Simulation summary

AgScSe₂ (R3m, rhombohedral) (uniaxial strain ∥ [0001]: +3%, transverse dimensions constant) was studied in r²SCAN, where its total (electronic + ionic) dielectric constant equals 19.

Within r²SCAN, Y₂RbCsO₄ (P6̄m2, hexagonal) is found to have a total (electronic + ionic) dielectric constant of 15.

Within GGA-PBEsol, CaSrNCl (R3̄m, rhombohedral) is found to have a total (electronic + ionic) dielectric constant of 15.

TlIO₃ (R3m, rhombohedral) was studied in GGA-PBEsol, where its total (electronic + ionic) dielectric constant equals 25.